crystal; space group; method; result
NiTe₂V; Cmce; r2SCAN+rVV10; formation energy -0.41 eV/atom
Cs2KMn(CN)6; P21/c; r2SCAN; "elastic constant (C44) 5.2 GPa; elastic constant (C55) 3.7 GPa; elastic constant (C66) 7.3 GPa; elastic constant (C15) 0.0 GPa; elastic constant (C25) 0.1 GPa; elastic constant (C35) 1.4 GPa"
Br₆Cl₂Fe₂Pd; P3̄; HSE06; theoretical least direct gap 2.34 eV
Sm(NH₂SO₃)₃·2H₂O; P1̄; r2SCAN+rVV10; "elastic constant (C11) 69.6 GPa; elastic constant (C12) 9.6 GPa; elastic constant (C13) 22.1 GPa; elastic constant (C22) 42.7 GPa; elastic constant (C23) 23.6 GPa; elastic constant (C33) 76.2 GPa"